First-principles data

We ran HSE06 on a nearest-neighbor V_{C}–V_{Si} pair in 4H-silicon carbide (4H polytype, charge 0, spin 1, on the hexagonal site of Si and the quasi-cubic site of C, about Cs symmetry, nucleus: Si with 4 C at 1.83 to 1.90 Å, 1.83 Å from the atom with the most spin, mean of 2 alike) (remark: the ground state is unsure; the isotropic part lacks core polarization) and found that its isotropic ²⁹Si hyperfine coupling a is 9.65 MHz and its axial ²⁹Si hyperfine coupling b (A∥ = a + 2b) is -0.38 MHz. We ran DD-PBE0 on HSE06 geometries on interstitial F next to interstitial O in diamond cubic Si (Fd-3m) (charge 0, spin 1/2, about Cs symmetry, nucleus: Si with 4 Si at 2.31 to 2.36 Å, 2.31 Å from the atom with the most spin, mean of 2 alike) (remark: this charge is never the stable one; the isotropic part lacks core polarization) and found that its isotropic ²⁹Si hyperfine coupling a is -39.4 MHz and its axial ²⁹Si hyperfine coupling b (A∥ = a + 2b) is -0.38 MHz. When Al_{Si} in β-silicon nitride (charge 0, spin 1/2, about Cs symmetry, nucleus: Si with 4 N at 1.72 to 1.74 Å, 4.31 Å from the atom with the most spin, mean of 2 alike) is calculated with DD-PBE0 on HSE06 geometries (remark: the isotropic part lacks core polarization), the isotropic ²⁹Si hyperfine coupling a is 1.23 MHz and the axial ²⁹Si hyperfine coupling b (A∥ = a + 2b) is -0.15 MHz. We ran PBEsol on HSE06 geometries on Ag_{Si} in quartz (silica) (P3_221) (charge -2, spin 1/2, about C2 symmetry, nucleus: Si with 4 O at 1.59 to 1.62 Å, 6.23 Å from the atom with the most spin, mean of 2 alike) (remark: the isotropic part lacks core polarization) and found that its isotropic ²⁹Si hyperfine coupling a is -1.59 MHz and its axial ²⁹Si hyperfine coupling b (A∥ = a + 2b) is -0.17 MHz. We ran DD-PBE0 on HSE06 geometries on a nearest-neighbor N_{O}–H_{i} pair in sinoite (disilicon dinitride oxide) (charge +1, spin 1/2, about Cs symmetry, nucleus: Si with 1 O at 1.62 Å and 3 N at 1.71 to 1.74 Å, 3.64 Å from the atom with the most spin, mean of 2 alike) (remark: the isotropic part lacks core polarization) and found that its isotropic ²⁹Si hyperfine coupling a is 4.66 MHz and its axial ²⁹Si hyperfine coupling b (A∥ = a + 2b) is -0.17 MHz. When Fe_{i} in zincblende SiGe (an ordered alloy, charge 0, spin 1, about Td symmetry, nucleus: Si with 4 Ge at 2.40 to 2.42 Å and 1 Fe at 2.42 Å, 2.42 Å from the atom with the most spin, mean of 4 alike) is calculated with DD-PBE0 on HSE06 geometries (remark: the isotropic part lacks core polarization), the isotropic ²⁹Si hyperfine coupling a is 4.80 MHz and the axial ²⁹Si hyperfine coupling b (A∥ = a + 2b) is 1.69 MHz.